Simulation summary

r2SCAN+rVV10 gives the band of the O-H stretch of hydrogen-bonded OH bonded to two Al (the lower in wavenumber of 2 such; one mode per cell) at the reacting site after the step O-H* + Hf(OMe)4 → O-Hf(OMe)3* + MeOH on α-Al$_2$O$_3$(0001) (hydroxylated, bridging OH: 15.3 nm⁻²) (slab model with a cell area of 1.4 nm²) (remark: such values missed their lab check in r2SCAN+rVV10; the product may have lower forms; rough for a hydrogen-bonded group) a Morse-corrected vibrational frequency of 3014 cm^-1.